DFT results

formula & case & theory & remark & result \\
\hline
elementary step CO2* → CO* + O* on CO-precovered Ir(111) (5.8 CO/nm²) & 1.03 nm² cell & RPBE//rev-vdW-DF2 & not checked against measurements & reaction energy (each species adsorbed separately) 0.17 eV \\
*C2H2 + *O → *CHC + *OH on Mo(321) & - & optB88-vdW//rev-vdW-DF2 & not checked against measurements & reaction energy (each species adsorbed separately) 0.50 eV \\
conversion of Al(CH3CH(CH2)CH3)3* and ScBr3* into Al(CH3CH(CH2)CH3)3Br* and ScBr2* on aluminum/scandium-terminated Al3Sc(111) & - & r²SCAN+rVV10//rev-vdW-DF2 & this method puts whole depositions too far uphill & reaction energy (each species adsorbed separately) 1.06 eV \\
the reaction Ru(cymene)* → Ru(cyclo[C(CH(CH2)(CH3))CHCHC(CH3)CHCH])* + H* on Ru(10-15) & cymene: p-cymene & r²SCAN+rVV10//rev-vdW-DF2 & this method puts whole depositions too far uphill & reaction energy (each species adsorbed separately) -0.40 eV \\
surface reaction cyclo[CCCH2CHCCCHCH2](a) → CCHCH2CCCH2CHC(a) on the Rh(211) facet & - & rev-vdW-DF2 & not checked against measurements & reaction energy (each species adsorbed separately) -0.37 eV \\
dissociation of adsorbed SiCl2(CH3)2 into adsorbed SiCl(CH3)2 and Cl on W(110) & - & rev-vdW-DF2 & not checked against measurements & reaction energy (each species adsorbed separately) -1.90 eV \\
non-crystalline Hf2Si2O5N2 & reaction Hf-N + NH3 → Hf-NH2 + H-N of one molecule with one Hf-N bond, at one 2 Å bond picked as typical, with the attacked Hf bonded to 5 O and 1 N, and the leaving N to 2 Si and 1 Hf at angles of 100° and 139° to the bond & r²SCAN+rVV10 & this method missed its lab check on reaction energies; a learned potential made the glass; other bonds change too; the search is unsure in glasses with a metal; the attacked bond doesn't fully break & reaction energy (from the free gas and the empty glass, negative if favourable) 0.26 eV \\
α-cristobalite SiO2(101) with 4.9 single silanols per nm² & reaction O-H* + HfCp(NMe2)3 → O-Hf(NMe2)3* + CpH (first ligand exchange), 1.63 nm² cell & r²SCAN+rVV10 & not checked against measurements; other bonds change too & reaction energy (from the separated reactants to the separated products) -2.06 eV; reaction energy (from the separated reactants to the adsorbed products, before desorption) -1.45 eV \\
CH3CH(C)CH3(ads) → CH3C(C)CH3(ads) + H(ads) on NiAl(110) with mixed Al/Ni termination & - & rev-vdW-DF2 & not checked against measurements & reaction energy (each species adsorbed separately) 0.14 eV \\
decomposition of adsorbed CHCCHCC to adsorbed CHCC and adsorbed CHC on Al/Co-terminated CoAl(110) & - & rev-vdW-DF2 & not checked against measurements & reaction energy (each species adsorbed separately) 0.85 eV \\
CNH(a) → NH(a) + C(a) on the cobalt (0001) surface & - & r²SCAN+rVV10//rev-vdW-DF2 & not checked against measurements & reaction energy (each species adsorbed separately) 0.13 eV \\
otherwise clean Si(001)-2×1 with its in-plane lattice constant strained by −3.0% & reaction BH2* → BH* + H* (decomposition of an adsorbed fragment; the group's H moves to a surface Si atom that is three or more bonds from its site, and its B atom bonds to a surface Si atom that is two bonds from its site) at the two atoms of one dimer (Si-BH2 and Si-H), 2.22 nm² cell & r²SCAN+rVV10 & not checked against measurements; the surface rearranged as it relaxed & reaction energy (to the product, at the best site found) -0.76 eV \\